First-principles data

Calculations on V_As⁰ in Ga3AsSb2 in Pmm2 (24 atoms per supercell, pure elements as reference) with DFT-HSE06 (remark: doubtful: it includes the strain energy of another functional's geometry) yield an E_f of 3.5 eV.
With DFT-HSE06, we obtain for a neutral Na vacancy (8-fold site) in Na3AlF6 in P21/c (40-atom cell, from the pure elements) (remark: doubtful: it includes the strain energy of another functional's geometry) an E_f of 7.9 eV.
With MACE-MPA-0 (machine-learned potential), we obtain for V_Ge⁰ in BaAuGe in P63/mmc (24 atoms per supercell, pure elements as reference) an E_f of 0.9 eV.
With DFT-HSE06, we obtain for V_La⁰ (15-fold site) in La3Pt3Ge in P-1 (28 atoms per supercell, pure elements as reference) (remark: doubtful: it includes the strain energy of another functional's geometry) an E_f of 3.8 eV.
With r²SCAN+SOC, we obtain for V_Sb⁰ in Ca5Zn2Sb in Fmmm (32 atoms per supercell, pure elements as reference) (remark: doubtful: it includes the strain energy of another functional's geometry) an E_f of 3.3 eV.
With DFT-r2SCAN, we obtain for In_Ga⁰ in ordered In0.75Ga0.25As in P-4m2 (32 atoms per supercell, pure elements as reference) an E_f of 0.0 eV.
Calculations on a neutral Cr-on-Mn antisite in Cr3MnGa2 in P4mm (24-atom cell, from the pure elements) with DFT-PBEsol (remark: doubtful: the cells may be in different spin or electronic states, so their differences needn't come from the stated change) yield an E_f of 0.2 eV.
Calculations on a neutral Au vacancy (10-fold site) in Sr2Au6Ge3 in P31m (33-atom cell, from the pure elements) with DFT-r2SCAN (remark: doubtful: a label or description may not fit the structure that was computed) yield an E_f of 0.8 eV.
Calculations on V_Hf⁰ (next to 3 Se and 3 Te) in Hf3Se4Te2 in C2/m (27 atoms per supercell, pure elements as reference) with r²SCAN+D3(BJ) yield an E_f of 5.1 eV.
Calculations on V_F⁰ (site 1 of 2) in Li2PbF6 in R3 (36 atoms per supercell, pure elements as reference) with DFT-HSE06 yield an E_f of 3.1 eV.
Calculations on a neutral In vacancy in AgCu4In in F-43m (24-atom cell, from the pure elements) with DFT-PBEsol yield an E_f of 2.0 eV.
With DFT-PBEsol, we obtain for V_Mo⁰ in HfWMo2Si8 in Cmmm (24 atoms per supercell, pure elements as reference) an E_f of 4.2 eV.